DFT results

According to r²SCAN+rVV10, melt-quenched amorphous Si0.6Al0.4O1.52N0.19 (remark: a learned potential made the glass) has a volumetric mass density of 2.59 g/cc.